Computed values

HISS+SOC run on Pt3GeBi5, (10-10)-oriented film, about 11 Å thick (on the ordered crystal's own axes), with Sb for the outermost Bi finished: calculated bandgap energy = 0.0 eV
HSE06 hybrid DFT run on MgPtNiAl (F-43m, #216) finished: calculated bandgap energy = 0.0 eV
HSE06 hybrid DFT run on Sc2O, (101)-oriented film, about 12 Å thick finished: calculated bandgap energy = 0.0 eV
HSE06 hybrid DFT run on yttrium orthoaluminate(010) surface (Pmc2_1, #26), 11.3 Å film finished: calculated bandgap energy = 5.1 eV
HSE06 hybrid DFT run on PdCu4(010) surface (C2/m, #12), 3.7 Å film finished: calculated bandgap energy = 0.0 eV
optB88-vdW run on CoNiCu(110) surface (P4mm, #99), 3.5 Å film finished: calculated bandgap energy = 0.0 eV
OFR2 run on In4GaP2Sb3 (C2, #5) finished: calculated bandgap energy = 0.0 eV
r2SCAN meta-GGA run on Hf5C4N, (100) film, about 11 Å thick ({310} on the underlying cubic axes) finished: calculated bandgap energy = 0.0 eV
HSE06 hybrid DFT run on V4AlC2P(11-20) surface (P-6m2, #187), 5.9 Å film finished: calculated bandgap energy = 0.0 eV
HSE06 hybrid DFT run on cesium magnesium iodide(10-10) surface (P6_3/mmc, #194), 21.1 Å film finished: calculated bandgap energy = 4.3 eV; vs experiment: bulk CsMgI3 (CsNiCl3 type, P63/mmc): band gap 4.8 eV (approximate value)
HISS run on Ir2AuZn3(110) surface (P4/mmm, #123), 4.4 Å film finished: calculated bandgap energy = 0.0 eV
HSEsol run on Ba4GeTeIBr (P2/m, #10) finished: calculated bandgap energy = 0.4 eV
HISS run on NbCoGe(110) surface (F-43m, #216), 14.0 Å film finished: calculated bandgap energy = 0.5 eV
HISS run on copper bismuth oxide(100) surface (I4/mmm, #139), 5.9 Å film finished: calculated bandgap energy = 0.0 eV; vs experiment: bulk Bi2CuO4 (phase not stated): band gap 1.5 eV (photocathode material)
DFT-LDA run on WSeTe (Pmmn, #59), ultrathin sheet, 1 layer finished: calculated bandgap energy = 1.1 eV
HSE06 hybrid DFT run on CsK2OsO4(100) surface (I-4m2, #119), 16.0 Å film finished: calculated bandgap energy = 0.8 eV
r2SCAN meta-GGA run on Cu3Au-type TaIr3(311) surface, 4.7 Å film finished: calculated bandgap energy = 0.0 eV
rev-vdW-DF2 run on ZrPdSn (Pnma, #62) finished: calculated bandgap energy = 0.0 eV
vdW-DF-C09 run on ZrAl2Si(100) surface (I4/mmm, #139), 9.6 Å film finished: calculated bandgap energy = 0.0 eV
DFT (PBEsol) run on Zr2MoRh (Fm-3m), (110) surface, 6.9 Å film finished: calculated bandgap energy = 0.0 eV
HSE06 hybrid DFT run on Sr3Mg2Zn7 (C2/m), (100) surface, 14.0 Å film finished: calculated bandgap energy = 0.0 eV
HSE06 hybrid DFT run on iridium trioxide(11-20) surface (R-3c, #167), 4.8 Å film finished: calculated bandgap energy = 0.0 eV
B1WC run on Cu4Hf2Se5S (Pm, #6) finished: calculated bandgap energy = 1.3 eV
HSE06 hybrid DFT run on MgCu2(10-10) surface (P6_3/mmc, #194), 8.5 Å film finished: calculated bandgap energy = 0.0 eV; vs experiment: bulk MgCu2 (Fd-3m): band gap 0 eV (metallic, no gap)
SG4 run on Sc4ZrPd5(101) surface (P4/mmm, #123), 9.5 Å film finished: calculated bandgap energy = 0.0 eV
HSE06 hybrid DFT run on PbCd2Se3 (C2/c, #15) finished: calculated bandgap energy = 0.5 eV
r2SCAN meta-GGA run on Sc6Ru5Co(001) surface (Immm, #71), 20.0 Å film finished: calculated bandgap energy = 0.0 eV
DFT-LDA run on Cd2HgTe3 (Imm2, #44) (remark: doubtful: the gap is so narrow that the bands may be crossed or inverted) finished: calculated bandgap energy = 0.0 eV
DFT (PBEsol) run on TeSe2 (R-3m, #166), ultrathin sheet, 3 layers finished: calculated bandgap energy = 0.2 eV
vdW-DF-cx run on Sc2SbS (Pnma, #62) finished: calculated bandgap energy = 0.0 eV
HSE06 hybrid DFT run on BaAu3Bi3(0001) surface (P6_3/m, #176), 12.0 Å film finished: calculated bandgap energy = 0.0 eV
r2SCAN-L run on Pd8Te (I4/mmm, #139) finished: calculated bandgap energy = 0.0 eV